Calculations on the F impurity in the bcc-Mo Σ3(110) twist GB (one solute per 0.84 nm² of boundary area) with DFT-PBEsol (remark: the same calculation in r2SCAN missed its lab check) yield a min E_seg vs. substitutional solute in bulk Mo (E_seg < 0: segregation favored) of -0.68 eV.